{"compound": "GeSc2Se2Te2", "space_group": "I-4m2", "system": "[100] axis strained by +3%, remaining dimensions unchanged", "method": "GGA-PBEsol", "E_strain [meV per atom]": 9.018, "uniaxial stress (+ tensile, − compressive) [GPa]": 3.620}
{"compound": "zirconium cobalt trihydride (ZrCoH3)", "space_group": "Cmcm", "system": "under biaxial strain of +1.5% in the (001) plane", "method": "MACE-MPA-0 (machine-learned potential)", "E_strain [meV per atom]": 3.037, "average in-plane stress (σxx + σyy)/2 (tensile > 0) [GPa]": 4.065}
{"compound": "PtNi3Al4", "space_group": "P4/mmm", "system": "under biaxial strain of +0.8% in the (001) plane", "method": "GGA-PBE", "remark": "doubtful", "E_strain [meV per atom]": 0.601}
{"compound": "TlGaSeTe", "space_group": "R3m", "system": "shear strain of +3.6% between the [1-100] and [0001] directions", "method": "PET-OMat-S+D3(BJ) (machine-learned potential)", "E_strain [meV per atom]": 1.880, "shearing stress (τ) [GPa]": 0.569}
{"compound": "hafnium(IV) telluride (HfTe2)", "space_group": "P-3m1", "system": "under biaxial strain of +2% in the (0001) plane", "method": "r2SCAN+rVV10", "E_strain [meV per atom]": 6.717, "average in-plane stress (σxx + σyy)/2 (tensile > 0) [GPa]": 1.739}
{"compound": "Ge2Si3C3Sn2", "space_group": "R3m", "system": "+2.4% biaxial strain in the (0001) plane", "method": "MACE-MPA-0 (machine-learned potential)", "E_strain [meV per atom]": 10.84, "average in-plane stress (σxx + σyy)/2 (tensile > 0) [GPa]": 4.046}
{"compound": "rock salt tin(II) selenide", "space_group": "Fm-3m", "system": "under biaxial strain of +0.8% in the (001) plane", "method": "r²SCAN", "E_strain [meV per atom]": 1.469, "average in-plane stress (σxx + σyy)/2 (tensile > 0) [GPa]": 1.105}
{"compound": "Sn2P", "space_group": "I41/amd", "system": "under biaxial strain of +1.5% in the (001) plane", "method": "PET-MAD-S 1.6 (machine-learned potential)", "E_strain [meV per atom]": 3.096, "average in-plane stress (σxx + σyy)/2 (tensile > 0) [GPa]": 1.389}
{"compound": "Cu3Al5", "space_group": "Pmm2", "system": "-1.5% uniaxial deformation along [001]", "method": "EAM (force field)", "E_strain [meV per atom]": 1.594, "uniaxial stress (+ tensile, − compressive) [GPa]": -2.483}
{"compound": "MgZnO2", "space_group": "P4mm", "system": "-1.5% uniaxial strain along [001]", "method": "rigid-ion Morse (force field)", "E_strain [meV per atom]": 1.736, "uniaxial stress (+ tensile, − compressive) [GPa]": -4.119}
{"compound": "Mg3Ag13", "space_group": "P4mm", "system": "-1% biaxial strain in the (001) plane", "method": "EAM (force field)", "E_strain [meV per atom]": 0.643, "average in-plane stress (σxx + σyy)/2 (tensile > 0) [GPa]": -0.624}
{"compound": "CoNiB2", "space_group": "Amm2", "system": "under biaxial strain of -3% in the (001) plane", "method": "PET-MAD-S 1.6 (machine-learned potential)", "E_strain [meV per atom]": 18.80, "average in-plane stress (σxx + σyy)/2 (tensile > 0) [GPa]": -13.52}